Computed values

compound & space group & theory & result \\
\hline
AgRuTi4 & P4/mmm & DFT-r2SCAN & phonon-limited in-plane resistivity ρab at 300 K 14.23 μΩ cm; ρph(300 K) along c 36.35 μΩ cm; λep 0.188; electron mean free path at 300 K 10.57 nm \\
VCo2Si3 & P-4m2 & DFT-r2SCAN & volume per atom 12.9 Å³/atom \\